First-principles data

monoclinic FeO (C2/c), bands: r2scan; DFT-r2SCAN; W (frontier d-orbital bandwidth): 5.28 eV; largest hopping integral in the frontier d bands: 0.307 eV; energy spread of the frontier d-orbital levels: 2.51 eV
pyrochlore Lu₂O₇V₂ (Fd3̄m), bands: r2scan; DFT-r2SCAN; W (frontier d-orbital bandwidth): 1.34 eV; largest hopping integral in the frontier d bands: 0.186 eV; energy spread of the frontier d-orbital levels: 0.31 eV